Calculated properties

## non-crystalline SiO2 with 4.1 surface OH groups per square nanometer, reaction O-H* + hexyne → O-(hexyne·H)* (hexyne = 3-hexyne), lateral cell area 1.45 nm², under 10 Pa of gas
transition-state theory on rev-vdW-DF2//r2SCAN+rVV10 results
remark: this method missed its lab check on sticking probabilities; one patch of a glass that a learned potential made; the slab has a lower form
Arrhenius Ea of the reaction from the adsorbed state at 250 °C: 1.31 eV
log10 of the forward rate constant from the adsorbed state (s⁻¹) at 250 °C: -1.7
lg(k_rev/s⁻¹), T = 250 °C: -5.8
log10 of the reactive sticking coefficient at 250 °C: -11.2